First-principles data

With rVV10, we obtain for Sn2HgO2Cl2 (C2/m) a lowest optical phonon at the zone centre (negative if imaginary) of 42.17 cm⁻¹.
With rev-vdW-DF2, we obtain for GaAlO3 (No. 160) (at 2 GPa) (remark: without LO-TO splitting) a highest zone-center phonon frequency of 755 cm⁻¹.